{"formula": "N1 Sc2", "case": "film with its surfaces parallel to the (001) planes, around 7 angstroms thick, outermost scandium swapped out for titanium", "xc": "DFT-r2SCAN", "remark": "doubtful", "work function φ [eV]": 2.97}
{"formula": "Hf1 Nb2 S8 Ta1", "sg": "#12", "case": "ultrathin sheet, 2-layer-thick film", "xc": "HSE06+D3(BJ)", "work function φ [eV]": 5.62}
{"formula": "Al2 B2 Fe2 Pd1(100) surface", "sg": "#65", "case": "d_slab = 5.8 Å", "xc": "DFT-r2SCAN", "work function φ [eV]": 4.41}
{"formula": "Na2PtS2", "sg": "Immm", "case": "(100) surface, 10.6 Å film", "xc": "rSCAN", "remark": "doubtful", "work function φ [eV]": 4.39}
{"formula": "Au1 Cu1 Ga1 Sc1(110) surface", "sg": "#216", "case": "d_slab = 6.7 Å", "xc": "DFT-PBEsol", "work function φ [eV]": 4.12}
{"formula": "Mo3 Ta2 V1(101) surface", "sg": "#123", "case": "d_slab = 9.0 Å", "xc": "r²SCAN+SOC", "work function φ [eV]": 3.77}
{"formula": "Ta2MoO6", "sg": "P42/mnm", "case": "(001) surface, 12.8 Å film", "xc": "vdW-DF-cx", "work function φ [eV]": 3.70}
{"formula": "Al4 Cu3 Mn1(110) surface", "sg": "#123", "case": "d_slab = 8.2 Å", "xc": "HISS", "work function φ [eV]": 4.49}
{"formula": "Au5Zn4Ge", "sg": "P4/mmm", "case": "(110) surface, 4.5 Å film", "xc": "optPBE-vdW", "remark": "doubtful", "work function φ [eV]": 4.81}
{"formula": "Mg4 Sn3 Zn1(110) surface", "sg": "#123", "case": "d_slab = 4.5 Å", "xc": "DFT-PBEsol", "work function φ [eV]": 3.91}
{"formula": "As1 S2 Sn6 Te3(010) surface", "sg": "#12", "case": "d_slab = 12.7 Å", "xc": "DFT-HSE06", "work function φ [eV]": 4.68}
{"formula": "Ni1 Sb1 Sn1(0001) surface", "sg": "#166", "case": "d_slab = 7.0 Å", "xc": "rMS-RPBEl", "work function φ [eV]": 4.22}
{"formula": "Cu3 La1 P2(100) surface", "sg": "#12", "case": "d_slab = 19.8 Å", "xc": "DFT-HSE06", "work function φ [eV]": 3.45}
{"formula": "Mo5 Ti2(0001) surface", "sg": "#166", "case": "d_slab = 19.1 Å", "xc": "DFT-PBEsol", "work function φ [eV]": 4.03}
{"formula": "Au2 Ni1", "case": "film with its surfaces parallel to the (001) planes, around 13 angstroms thick, outermost gold swapped out for copper", "xc": "DFT-HSE06", "remark": "doubtful", "work function φ [eV]": 4.15}
{"formula": "NbRhAl2", "sg": "P4/mmm", "case": "(110) surface, 8.3 Å film", "xc": "r²SCAN+D3(BJ)-ATM", "work function φ [eV]": 4.39}